Simulation summary

Calculations on an In atom (bonded to 5 O; 2.77 Å from the defect) at an O vacancy holding one H (charge +1; as H on metal; the missing O was bonded to 1 In and 2 Zn; nearest metals Zn at 1.8 Å, In at 2.2 Å, Zn at 2.3 Å, In at 2.8 Å and Ga at 3.1 Å) in a-InGaZnO₄ model prepared by cooling at 270 K/ps with HSE06 on r2SCAN geometries (remark: such values missed their lab check, which had only other elements; a learned potential made the glass; includes a lasting rearrangement of the glass) yield a quadrupole coupling C_Q of ¹¹⁵In of 258 MHz.